Computed values

* hydroxylated α-cristobalite SiO2(101) (single silanols, 4.9 OH/nm²), band of the torsion of OH bonded to Si (mixed with the Hf-C stretch of CH3 bonded to Hf; one mode per cell) at the reacting site after the step O-H* + HfCp2Me2 → O-Hf(C5H5)2Me* + CH4, in-plane cell area of 1.6 nm²: r2SCAN+rVV10 (remark: the product may have lower forms) band composition (share of the assigned motion) 71 %